CuFeAsO<sub>6</sub> [C2/c, no. 15] was studied in r²SCAN+U, where its second-order elastic constant C<sub>11</sub> equals 295 GPa, its second-order elastic constant C<sub>12</sub> equals 134 GPa, its second-order elastic constant C<sub>13</sub> equals 75.4 GPa, its second-order elastic constant C<sub>22</sub> equals 362 GPa, its second-order elastic constant C<sub>23</sub> equals 85.4 GPa and its second-order elastic constant C<sub>33</sub> equals 213 GPa.